Computed values

| crystal | system | method | remark | result |
|---|---|---|---|---|
| a-In-Ga-O (cation ratio In:Ga = 1:5) | Ga atom (bonded to 5 O; to 4 O without the defect; 3.49 Å from the defect) at interstitial H (charge +1; as a hydroxyl; nearest metals Ga at 2.3 Å, Ga at 2.5 Å, In at 2.8 Å, Ga at 2.8 Å and In at 3.3 Å) | r2SCAN meta-GGA | such values missed their lab check; a learned potential made the glass; includes a lasting rearrangement of the glass | C_Q(⁷¹Ga) 22.8 MHz; quadrupolar asymmetry parameter η_Q 0.37 |
| amorphous Ga2O3 | Ga atom (bonded to 4 O; 2.96 Å from the defect) at interstitial H (charge -1; as H on metal; nearest metals Ga at 1.6 Å, Ga at 1.9 Å, Ga at 2.9 Å, Ga at 3.0 Å and Ga at 3.4 Å) | HSE06 on r2SCAN geometries | such values missed their lab check; a learned potential made the glass; usually not the lowest form at this charge; includes a lasting rearrangement of the glass | C_Q(⁷¹Ga) -21.3 MHz |
| a-Ga-Zn-O (cation ratio Ga:Zn = 5:1) | Ga atom (bonded to 4 O; 3.86 Å from the defect) at an O vacancy with one H 4.0 Å away (charge +1; as H on metal; the missing O was bonded to 3 Ga; the metals nearest to the vacant site are Ga at 1.7 Å, Ga at 2.1 Å, Ga at 2.4 Å, Ga at 3.0 Å and Ga at 3.4 Å) | LAK on r2SCAN geometries | such values missed their lab check; a learned potential made the glass; includes a lasting rearrangement of the glass; the sign means little, as η is near 1 | C_Q(⁷¹Ga) -18.7 MHz |
| a-In-Ga-O (cation ratio In:Ga = 1:2) | Ga atom (bonded to 5 O; 3.90 Å from the defect) at an O vacancy with two H 3.5 and 4.1 Å away (charge 0; as two H on metals; the missing O was bonded to 1 In and 2 Ga; the metals nearest to the vacant site are Ga at 2.0 Å, In at 2.0 Å, Ga at 2.3 Å, In at 3.0 Å and In at 3.5 Å) | LAK on r2SCAN geometries | such values missed their lab check; a learned potential made the glass | C_Q(⁷¹Ga) -17.4 MHz |